crystal  space group  system  functional  remark  E_surf [J m-2]  lab value
Ba2Cu2BiS5  C2/m  (010) surface, 8.1 Å film  r2SCAN+D3(BJ)-ATM  -  0.63  -
(10-10)-oriented hexagonal Mo2HfN3 surface  P6_322  d_slab = 8.7 Å  HISS  doubtful: it includes the strain energy of another functional's geometry  2.60  -
(110)-oriented orthorhombic Sn2BaTe3 surface  Pmc2_1  d_slab = 12.3 Å  r2SCAN+SOC  doubtful: it includes the strain energy of another functional's geometry  0.34  -
(11-20)-oriented rhombohedral ZnSe surface  R3m  d_slab = 6.0 Å  HSE  -  0.37  ZnSe (F-43m): surface energy 0.6 J/m² ((110) face, fracture energy, fracture experiments)
AgCu5  Cmmm  (010) surface, 5.5 Å film  BEEF-vdW  doubtful: it includes the strain energy of another functional's geometry  1.44  -
(101)-oriented tetragonal Al5TaTi4 surface  P4/mmm  d_slab = 8.3 Å  r2SCAN+SOC  doubtful: it includes the strain energy of another functional's geometry  2.21  -
(010)-oriented orthorhombic GaO surface  Immm  d_slab = 9.9 Å  HISS  doubtful: it includes the strain energy of another functional's geometry  0.56  -
(110)-oriented tetragonal AuPd5Mg4 surface  P4/mmm  d_slab = 6.8 Å  r²SCAN  -  1.17  -
(100)-oriented tetragonal AlGa2Ta surface  I4/mmm  d_slab = 11.4 Å  r²SCAN  -  1.74  -
(001)-oriented monoclinic InAg8Au2 surface  C2/m  d_slab = 18.7 Å  r²SCAN  -  1.13  -
(010)-oriented orthorhombic Hf4CN surface  Cmmm  d_slab = 7.5 Å  LDA  doubtful: it includes the strain energy of another functional's geometry  2.63  -
(010)-oriented monoclinic Ga4InAs4Sb surface  Cm  d_slab = 8.2 Å  HSE  -  0.57  -
TiTaAl  P63/mmc  (10-10) surface, 15.8 Å film  PET-OMat-S (machine-learned potential)  -  2.21  -
(100)-oriented tetragonal InPtMg surface  I4mm  d_slab = 13.9 Å  GGA-PBEsol  -  1.27  -
(100)-oriented monoclinic Hg2Cd3S3Se2 surface  C2  d_slab = 14.1 Å  HSE  -  0.51  -
(001)-oriented cubic CuMn4S8 surface  F-43m  d_slab = 9.2 Å  GGA-PBEsol  not the ground state; doubtful  0.20  -
(100)-oriented tetragonal Ru2SrBaO6 surface  I-42m  d_slab = 11.1 Å  GGA-PBEsol  doubtful  1.21  -
(101)-oriented tetragonal Ga3NbTi4 surface  I4/mcm  d_slab = 9.0 Å  GGA-PBEsol  -  2.08  -
(10-10)-oriented hexagonal InCu2Ba surface  P6_3/mmc  d_slab = 3.9 Å  LDA  doubtful: it includes the strain energy of another functional's geometry  1.01  -
(101)-oriented tetragonal RhLaBa2 surface  P4/nmm  d_slab = 8.0 Å  HSE  doubtful: it includes the strain energy of another functional's geometry  0.53  -
Fe3Co2Ni7  C2  (001) surface, 12.1 Å film  GGA-PBEsol  -  2.52  -
K2Li3Br5  C2/m  (010) surface, 8.4 Å film  HSE  -  0.18  -
(11-20)-oriented rhombohedral Ni2BaGe surface  R-3m  d_slab = 8.2 Å  MACE-MPA-0 (machine-learned potential)  -  0.86  -
(100)-oriented tetragonal ThAsS surface  P4/nmm  d_slab = 6.0 Å  r²SCAN  -  1.11  -